HSE06 gives the point defect Pd$_{Si}$ in Si (charge -1, spin 1/2, about C1 symmetry, nucleus: Si with 4 Si at 2.34 to 2.36 Å, 3.88 Å from the atom with the most spin) (remark: not the lowest state that a search found; the ground state is unsure) a net spin within the atom's Voronoi cell of 0.042 electrons, a net s-electron spin within the atom's projector augmented-wave sphere of 0.003 electrons, a local p-channel spin population (PAW-sphere projection) of 0.009 electrons and an atomic d spin population ρ$_d$ (PAW sphere) of 0.003 electrons.